Simulation summary

[DFT-PBEsol] ordered Zn₀.₅Hg₀.₅Se₀.₅Te₀.₅ (P3m1, no. 156): VRH shear modulus G = 17.31 GPa, E_VRH = 46.49 GPa, single-crystal elastic constant C11 = 70.07 GPa, single-crystal elastic constant C12 = 39.16 GPa, single-crystal elastic constant C13 = 33.03 GPa, single-crystal elastic constant C33 = 93.91 GPa